According to ωB97X-D3(BJ), the reactant complex of the gas-phase protolysis MoH2(EtCp)2 + CH3OH → MoH(CH3O)(EtCp)2 + H2 (multiplicity = 1) has an interatomic distance R(Mo-H) for the bond cleaved during the reaction of 1.67 Å, a molybdenum-hydrogen bond order from Mayer analysis for the bond that the reaction breaks of 0.84, an interatomic distance R(H-O) for the bond cleaved during the reaction of 0.97 Å, a hydrogen-oxygen bond order from Mayer analysis for the bond that the reaction breaks of 0.89, a Mo–O separation for the bond created by the reaction of 3.79 Å and a Mo-O Mayer bond order (bond formed by the reaction) of 0.00.
According to ωB97X-D3(BJ), the transition state of the gas-phase protolysis MoH2Cp2 + HBr → MoHCp2Br + H2 (singlet path) has a breaking Mo–H bond length of 2.38 Å, a MBO(Mo–H) for the breaking bond of 0.18, a breaking H–Br bond length of 2.41 Å, a MBO(H–Br) for the breaking bond of 0.04, a length of the forming Mo–Br bond of 3.31 Å and a Mayer's bond order for the nascent molybdenum-bromine bond of 0.35.
According to ωB97X-D3(BJ), the gas-phase protolysis MoH2(EtCp)2 + N2H4 → MoH(NH2NH)(EtCp)2 + H2 has a distance between the Mo and H atoms of the reacting bond in the first reactant of 1.67 Å, a BO_Mayer(Mo–H) of the reacting bond in reactant 1 of 0.84, a Mo partial charge in the first reactant (Hirshfeld scheme) of 0.35 e, a bond distance d(H–N) (reactant 2, reacting bond) of 1.02 Å and a Mayer bond index for the H-N bond that reacts in the second reactant of 0.99.
At the ωB97X-D3(BJ) level, the transition state of the gas-phase reaction MoH2Cp2 + Si(OCH3)(OSiH3)3 → MoH(OSi(OSiH3)3)Cp2 + CH4 (singlet path, step 1 of 2; second reactant: a molecular model of a methoxy group; surface modeled: silica) shows an interatomic distance R(Mo-H) for the bond cleaved during the reaction of 1.78 Å, a molybdenum-hydrogen bond order from Mayer analysis for the bond that the reaction breaks of 0.53, an interatomic distance R(C-O) for the bond cleaved during the reaction of 2.00 Å, a carbon-oxygen bond order from Mayer analysis for the bond that the reaction breaks of 0.36, a Mo–O separation for the bond created by the reaction of 3.53 Å and a Mo-O Mayer bond order (bond formed by the reaction) of 0.09.